Computed values

- InGa2NAsP (Cm): TPSSh (remark: doubtful: it includes the strain energy of another functional's geometry) energy relative to the Pm order with 67% unlike pairs 3.888 meV/atom